Computed values

Within r2SCAN+rVV10, barium uranium sulfide (Ba2U3S8) (C2/m, monoclinic) is found to have a d_NN(U–S) of 2.66 Å and a d_NN(Ba–S) of 3.08 Å.